Compound	Case	Theory	Remark	Result
a-InGaZnO4 at a low density of 4.75 g/cm³	Ga atom (bonded to 4 O; 2.67 Å from the defect) at an O vacancy holding one H (charge +1; as H on metal; the missing O was bonded to 1 In and 2 Ga; nearest metals In at 2.0 Å, Ga at 2.7 Å, Ga at 2.9 Å, Zn at 3.2 Å and Zn at 3.3 Å)	HSE06 on r²SCAN geometries	such values missed their lab check; a learned potential made the glass; includes a lasting rearrangement of the glass	quadrupole coupling C_Q of ⁷¹Ga 28.2 MHz
amorphous In-Ga oxide (In:Ga = 1:2)	Ga atom (bonded to 4 O; to 5 O without the defect; 3.48 Å from the defect) at an O vacancy (charge +2; the missing O was bonded to 1 In and 2 Ga; nearest metals Ga at 1.8 Å, Ga at 2.2 Å, In at 2.7 Å, Ga at 3.5 Å and Ga at 3.5 Å)	LAK on r²SCAN geometries	such values missed their lab check; a learned potential made the glass; includes a lasting rearrangement of the glass; the sign means little, as η is near 1	quadrupole coupling C_Q of ⁷¹Ga -30.7 MHz
amorphous Ga2O3	Ga atom (bonded to 4 O; to 5 O without the defect; 3.19 Å from the defect) at interstitial H (charge -1; as H on metal; nearest metals Ga at 1.7 Å, Ga at 1.8 Å, Ga at 2.6 Å, Ga at 3.2 Å and Ga at 3.4 Å)	HSE06 on r²SCAN geometries	such values missed their lab check; a learned potential made the glass; usually not the lowest form at this charge; the sign means little, as η is near 1	quadrupole coupling C_Q of ⁷¹Ga 18.7 MHz
non-crystalline In–Ga–Zn oxide with [In]:[Ga]:[Zn] = 1:4:1	Ga atom (bonded to 4 O at 1.81 to 1.92 Å), quenched structure 2, no defects	r2SCAN	such values missed their lab check; a learned potential made the glass	quadrupole coupling C_Q of ⁷¹Ga 19.7 MHz; field-gradient asymmetry η 0.39
amorphous gallium-zinc oxide (2:1 Ga:Zn)	Ga atom (neighbours O at 1.85, 1.93, 2.02 and 2.03 Å; H at 1.61 Å; nearest metal Ga at 2.72 Å; 1.61 Å from the defect) at an O vacancy holding one H (charge +1; as H on metal; the missing O was bonded to 3 Ga; nearest metals Ga at 1.9 Å, Ga at 2.4 Å, Ga at 2.6 Å, Ga at 3.0 Å and Zn at 3.3 Å)	HSE06 on r²SCAN geometries	such values missed their lab check; a learned potential made the glass; includes a lasting rearrangement of the glass; the sign means little, as η is near 1	quadrupole coupling C_Q of ⁷¹Ga 14.4 MHz; field-gradient asymmetry η 0.96
amorphous gallium-zinc oxide (5:1 Ga:Zn)	Ga atom (bonded to 4 O; 3.62 Å from the defect) at interstitial H (charge -1; as a hydroxyl; nearest metals Zn at 2.4 Å, Ga at 2.4 Å, Ga at 2.9 Å, Ga at 3.1 Å and Ga at 3.6 Å)	HSE06 on r²SCAN geometries	such values missed their lab check; a learned potential made the glass; metals trap two of the electrons, and in HSE06 such forms are almost never as stable as charge +1; includes a lasting rearrangement of the glass	quadrupole coupling C_Q of ⁷¹Ga -14.2 MHz